Simulation summary

| crystal | space group | case | method | remark | result | observed |
|---|---|---|---|---|---|---|
| K2MoCl6(111) surface | Fm-3m | 22.5 Å slab | GGA-PBEsol | - | surface energy 0.1 J m-2 | - |
| Ge2SnSiO8 | P1 | neutral oxygen vacancy defect (site 7 of 8), vs. pure elements, 36 atoms/cell | GGA-PBE | doubtful: it includes the strain energy of another functional's geometry | ΔEf 3.3 eV | - |
| t-HfO2 | - | neutral hafnium vacancy defect, 48-atom supercell | GGA-PBEsol | - | average outward breathing displacement of the defect's nearest neighbours 0.097 angstrom; displacement d_max of the most displaced host atom 0.195 angstrom | - |
| Cd2Zn2S3Se | Pm | - | HSE06@PBE | - | theoretical width of the largest electronic gap close to EF 2.199 eV; theoretical ε(lowest unoccupied) − ε(highest occupied) 2.199 eV | - |
| NbMo(110) surface | Pm-3m | 9.1 Å slab | GGA-PBEsol | - | D(E) averaged from about 0.2 eV below to about 0.2 eV above EF 0.886 states/eV per atom | - |
| CoCr2O4 spinel | - | - | GGA-PBE | - | maximum local spin moment 3.116 μB | - |
| stishovite (SiO2) | P42/mnm | (001) surface plane, 4.0 Å slab | PW91 | - | conduction band minimum below the vacuum level 5.1 eV | SiO2 (amorphous): electron affinity 0.9 eV (298 K) |
| Y2InN3 | P-3m1 | neutral Y-on-In antisite, 24-atom cell, from the pure elements | r²SCAN | - | ΔEf -3.8 eV | - |
| Co2NiSi6 | Immm | neutral silicon vacancy defect (4-fold site), 36-atom supercell | r²SCAN | - | D(E) averaged from about 0.4 eV below to about 0.4 eV above EF 0.284 states/eV per atom | - |
| Ba2CuO3 | - | (001) film, about 13 Å thick (on the ordered crystal's own axes) | DFT-LDA | doubtful | D(E) averaged from about 0.2 eV below to about 0.2 eV above EF 0.114 states/eV per atom | - |
| α-WB(110) surface | - | 6.6 Å slab | PET-OMAD-S (machine-learned potential) | - | surface energy 2.6 J m-2 | - |
| PdAu | R-3m | Zn substituting for Au, 1 in 16 | DFT-LDA | - | D(E) averaged from about 0.4 eV below to about 0.4 eV above EF 0.594 states/eV per atom | - |
| zinc-blende CdSe | F-43m | (110) surface, 6.5 Å film | HSE06@PBE | - | IP 6.2 eV | CdSe (wurtzite, P63mc): ionisation energy 6.62 eV ((110) face, photothreshold) |
| TaSnSi8C10 | Pm | - | GGA-PBE | - | average bond length from Sn to its 4 closest atoms 2.164 angstrom; average bond length from Ta to its 4 closest atoms 2.079 angstrom | - |
| Ga2AlAs3(100) surface | Imm2 | 4.0 Å slab | PET-OMAD-S (machine-learned potential) | - | surface energy 0.6 J m-2 | - |
| In4AlGaP6 | P1 | - | HSE06@PBE | - | theoretical bandgap 1.8 eV | - |